When Ir$_{5}$Sc$_{2}$P$_{2}$ (space group P4/mmm) is calculated with r2SCAN, the field gradient Vzz (P) is 3.41 ×10²¹ V/m² and the field gradient's asymmetry (P) is 0.00. We ran r2SCAN on KPaAs$_{2}$O$_{8}$ (space group P-3m1) and found that its distance to the next valence band is 0.00 eV. We ran r2SCAN on V$_{5}$TiC$_{4}$ (space group C2/m) and found that its plasma frequency is 2.71 eV, its rms Fermi velocity is 2.39 ×10⁵ m/s, its resistivity times mean free path is 17.8 ×10⁻¹⁶ Ω m², its lowest plasma frequency is 2.26 eV, its highest plasma frequency is 2.99 eV and its resistivity times mean free path along best axis is 15.9 ×10⁻¹⁶ Ω m². We ran r2SCAN+rVV10 on Bi$_{2}$InBa (space group P4/nmm) and found that its electrons per atom (filled shells, Ba 5p) is 6.0, its band centre from the Fermi level (filled shells, Ba 5p) is -14.18 eV, its electrons per atom (filled shells, In 5s) is 1.4, its band centre from the Fermi level (filled shells, In 5s) is -5.37 eV, its electrons per atom (filled shells, In 5p) is 1.9 and its electrons per atom (filled shells, Bi 6s) is 1.8. We ran r2SCAN on ZrAu6In (space group C2/m) and found that its width of hyperbolic range is 0.00 eV and its mean interband ε2 from 800 to 2500 nm is 48. We ran r2SCAN on HfZrCu2Ga2 (space group P-6m2) and found that its colour CIELAB (L*) is 75, its colour CIELAB (a*) is 2, its colour CIELAB (b*) is 5 and its colour CIELAB (C*) is 6. When Ru$_{5}$VHf$_{4}$ (space group P4/mmm) is calculated with r2SCAN, the volume is 16.2 Å³ per atom. We ran HSE06 on IrCuBi$_{2}$O$_{6}$ (space group P2$_{1}$/c) and found that its sizes of the largest moments within atomic spheres (Cu) is 0.72 μB, its sizes of the largest moments within atomic spheres (Ir) is 0.46 μB and its sizes of the largest moments within atomic spheres (O) is 0.12 μB. We ran r2SCAN on YRuIrP2 (space group I-4m2) and found that its volume is 15.5 Å³ per atom. We ran r2SCAN on Rb$_{3}$Fr$_{2}$F$_{6}$ (space group C2/m) and found that its states at Fermi level with spin-orbit coupling is 0.73 per eV per atom. When ZnCuP$_{2}$O$_{7}$ (space group P-1) is calculated with r2SCAN, the electron effective mass is 18.00 electron masses. We ran r2SCAN on Al$_{2}$IrRhCo$_{2}$Ti$_{2}$ (space group P-4m2) and found that its shear modulus is 104 GPa, its Young's modulus is 266 GPa, its Poisson ratio is 0.28, its density is 8.73 g/cm³, its hydrostatic bulk modulus is 199 GPa and its universal anisotropy index is 0.36. When Ga$_{4}$BaGe$_{3}$ (space group P4/mmm) is calculated with r2SCAN, the electrons per atom (filled shells, Ba 5p) is 5.9, the band centre from the Fermi level (filled shells, Ba 5p) is -14.15 eV, the electrons per atom (filled shells, Ga 4s) is 1.3, the band centre from the Fermi level (filled shells, Ga 4s) is -6.09 eV, the electrons per atom (filled shells, Ga 4p) is 1.9 and the band centre from the Fermi level (filled shells, Ga 4p) is -4.25 eV. We ran r2SCAN on Ga$_{2}$InAgSc$_{4}$ (space group R-3m) and found that its states at the Fermi level per eV per atom of its element (Sc 3d) is 1.13, its states at the Fermi level per eV per atom of its element (Ag 4d) is 0.16, its states at the Fermi level per eV per atom of its element (In 5s) is 0.024, its states at the Fermi level per eV per atom of its element (In 5p) is 0.35, its states at the Fermi level per eV per atom of its element (Ga 4s) is 0.023 and its states at the Fermi level per eV per atom of its element (Ga 4p) is 0.19. When InPdPr (space group P-62m) is calculated with r2SCAN, the absorption of a small sphere in water (400 to 700 nm) is 16 μm²/μm³ and the absorption of a small sphere in water (700 to 1350 nm) is 6.5 μm²/μm³. We ran r2SCAN on ThCr2Si2-type Ru$_{2}$BaAs$_{2}$ and found that its interband ε2 (3 eV) is 9.8 and its interband ε2 (5 eV) is 7.7. When ordered Ni$_{3}$Ga$_{0.5}$Al$_{0.5}$ (space group P4/mmm) is calculated with r2SCAN, the mean Bader basin volume (Ni) is 12.1 Å³, the mean Bader basin volume (Ga) is 10.9 Å³ and the mean Bader basin volume (Al) is 5.0 Å³. We ran r2SCAN on Fe$_{3}$Mn (space group P4/mmm) and found that its largest spin moment within a sphere is 3.18 μB. We ran r2SCAN on AgCuLaSi$_{2}$ (space group I-4m2) and found that its reflectance (450 nm) is 48 %, its reflectance (550 nm) is 46 %, its reflectance (633 nm) is 45 % and its reflectance (650 nm) is 45 %. When Te$_{4}$O$_{9}$ (space group R-3) is calculated with r2SCAN+rVV10 shifted to the HSE06 gap, the refractive index at long wavelengths is 2.14, the electronic permittivity is 4.59, the refractive index at 589 nm is 2.22, the birefringence at long wavelengths is 0.206, the birefringence at 589 nm is 0.246 and the Abbe number is 20. When Np$_{2}$MnCl$_{8}$ (space group C2/m) is calculated with r2SCAN+U+rVV10, the electron effective mass is 36.00 electron masses. When FeCs$_{5}$O$_{4}$ (space group P2$_{1}$/c) is calculated with r2SCAN+U+rVV10, the mean Bader charge (Cs) is 0.77 e, the mean Bader charge (Fe) is 1.66 e and the mean Bader charge (O) is -1.38 e. We ran r2SCAN+U on UTl$_{3}$F$_{8}$ (space group I4/mmm) and found that its mean Bader basin volume (Tl) is 29.6 Å³, its mean Bader basin volume (U) is 14.6 Å³ and its mean Bader basin volume (F) is 15.0 Å³. We ran r2SCAN+rVV10 shifted to the HSE06 gap on C$_{13}$H$_{11}$NO$_{3}$S (space group P-1) and found that its refractive index at long wavelengths is 1.79, its electronic permittivity is 3.22, its refractive index at 589 nm is 1.84, its birefringence at long wavelengths is 0.217, its birefringence at 589 nm is 0.241 and its Abbe number is 23.